DFT results

Calculations on amorphous In-Ga-Zn oxide (In:Ga:Zn = 3:1:2) with r²SCAN (remark: a learned potential made the glass) yield a percentage of Ga atoms with coordination number 4 of 73 %, a percentage of Ga atoms with coordination number 5 of 25 % and a percentage of Ga atoms with coordination number 6 of 2 %.
With r²SCAN, we obtain for amorphous In-Ga oxide (In:Ga = 1:1) (remark: a learned potential made the glass) a percentage of Ga atoms with coordination number 4 of 60 %, a percentage of Ga atoms with coordination number 5 of 37 % and a percentage of Ga atoms with coordination number 6 of 3 %.